r²SCAN + T-matrix and Boltzmann transport gives interstitial Cr in 4H-SiC (space group P63mc) (4H polytype, charge +1, 1 unpaired electron, no free-carrier scattering, 1e20 defects/cm³) (remark: this method missed its lab check on dopants that give free carriers; the defect's scattering is probably a little low; leaves out scattering by the defect's spin or reorientation) a mean phonon-defect scattering rate from the force-constant change alone (2 THz) of 0.040 ns⁻¹, a mean phonon-defect scattering rate from the force-constant change alone (3 THz) of 0.22 ns⁻¹, a mean phonon-defect scattering rate from the force-constant change alone (4 THz) of 0.80 ns⁻¹, a mean phonon-defect scattering rate from the force-constant change alone (6 THz) of 5.9 ns⁻¹, a mean phonon-defect scattering rate from the force-constant change alone (8 THz) of 66 ns⁻¹ and a mean phonon-defect scattering rate from the force-constant change alone (12 THz) of 110 ns⁻¹.